Calculated properties

With r2SCAN, we obtain for vacancy-assisted Sc migration in TaSi2 (P6_222) (substituting for Ta, as a complex with a vacant Ta site) (remark: not checked against measurements) an impurity–vacancy binding energy (positive if attractive) of 0.14 eV.